DFT results

At the HSE06 level, PdFr2H6 (space group Fm-3m, cubic) shows a lattice constant a of 9.204 Å, a density of 4.758 g/cm³, a mean distance to the nearest neighbour of 2.003 Å and a shortest distance between two atoms of 1.626 Å.
According to r²SCAN, Pd5ScTe (space group P4/mmm, tetragonal) has a lattice constant a of 4.065 Å and a lattice constant c of 7.384 Å.
According to PBEsol, Bi2K2RbCs3 (space group P3m1, trigonal) has a lattice constant a of 6.263 Å and a lattice constant c of 11.84 Å.
According to r²SCAN, Sc substituting for Ag in delafossite AgInO2 (space group R-3m) (1 in 7) has a lattice constant a of 3.293 Å, a lattice constant c of 19.07 Å, a mean distance from the doped site to its 2 nearest neighbours of 1.985 Å and a change in volume per atom of 1.140 %.